First-principles data

We ran PBEsol on BaBiSe2F in P4/nmm, No. 129 (+1.5% uniaxial strain along [110]) (remark: doubtful: two programs disagree under PBEsol) and found that its hole effective mass (harmonic mean over directions) is 1.688 m₀.
We ran rev-vdW-DF2 on Sb2Ga2S3Te3 in R3m and found that its mean atomic volume is 25.4 Å³ per atom.
When Sn2S2SeTe in P2_1/m, No. 11 is calculated with BEEF-vdW (remark: doubtful: it includes the strain energy of another functional's geometry), the formation energy from the elements is -0.28 eV per atom.
We ran LDA on SrCrO2 in P4/mmm, No. 123 (on the lattice of SrCuO2) and found that its density of states within about 0.2 eV of the Fermi energy is 0.888 states/eV per atom, its mean carrier speed at the Fermi energy is 2.066 10⁵ m/s, its electron spin polarization in an energy window around EF is 52.03 % and its highest spin magnetic moment among all atomic sites is 2.236 Bohr magnetons.